DFT results

We ran r2SCAN+rVV10 with HSE06 band edges on the La2Hf2O7 (110)/Te (10-10) heterojunction and found that its valence band offset E_v(La2Hf2O7) − E_v(Te) is -2.09 eV and its conduction band offset E_c(La2Hf2O7) − E_c(Te) is 3.40 eV.